Simulation summary

## B4Ba7Se13 (C2/c, monoclinic)
r²SCAN+rVV10 results
mean Ba Bader volume: 27.2 Å3
mean B Bader volume: 7.8 Å3
mean Se Bader volume: 36.0 Å3

## BeBr4Cs2 (Pnma, orthorhombic)
r²SCAN+rVV10 results
electron DOS effective mass: 0.35 m₀
300 K effective density of conduction-band states N_C: 5.2e+18 per cm³
energy separation to the next conduction band: 0.70 eV
hole effective mass m_p*: 3.8 m₀
hole DOS effective mass: 8.1 m₀
N_v at room temperature: 5.7e+20 per cm³

## AsCa4NTe (Cmcm, orthorhombic)
r²SCAN+rVV10 results
per-atom electron population of the occupied As(4s) states: 1.8
centre of gravity of the occupied As 4s states with respect to the top of the valence band: -9.47 eV
per-atom electron population of the occupied As(4p) states: 5.0
centre of gravity of the occupied As 4p states with respect to the top of the valence band: -1.33 eV
per-atom electron population of the occupied N(2p) states: 4.9
centre of gravity of the occupied N 2p states with respect to the top of the valence band: -1.51 eV

## CoFeSi2Y (I-4m2, tetragonal)
r2SCAN meta-GGA results
reflectance at 450 nm: 38 %
reflectance at 550 nm: 39 %
reflectance at 633 nm: 48 %
reflectance at 650 nm: 49 %

## C18H20 (P-1)
r²SCAN+rVV10 results
per-atom electron population of the occupied C(2p) states: 3.1
centre of gravity of the occupied C 2p states with respect to the top of the valence band: -4.45 eV
per-atom electron population of the occupied H(1s) states: 0.7
centre of gravity of the occupied H 1s states with respect to the top of the valence band: -5.04 eV

## Cl6CrLiNa (P312, trigonal)
r²SCAN+U results
orbital-resolved DOS at E_F for Cr 3d (eV⁻¹ per Cr atom): 0.96
orbital-resolved DOS at E_F for Cl 3p (eV⁻¹ per Cl atom): 0.73

## HfLiO3Rb (Cmcm, orthorhombic)
r2SCAN meta-GGA results
ΔH_f: -2.83 eV/atom

## Ga2PdSc8 (C2/m, monoclinic)
r2SCAN meta-GGA results
V/N: 21.6 A^3/atom